First-principles data

Formula & System & Functional & Remark & Activation energy from the adsorbed reactant [eV] & Apparent activation energy relative to the gas-phase reactant [eV] \\
\hline
reaction Ru(C6H6)(chd)* → Ru(C6H6)* + chd* on Ru(0001) precovered with 10.1 H per nm² & 1.59 nm² cell, chd: 1,3-cyclohexadiene & optB88-vdW//rev-vdW-DF2 & the same calculation in rev-vdW-DF2 missed its lab check on clean surfaces' barriers; the search may have missed a lower arrangement of the layer; only an estimate, as no saddle converged & 5.13 & 3.77 \\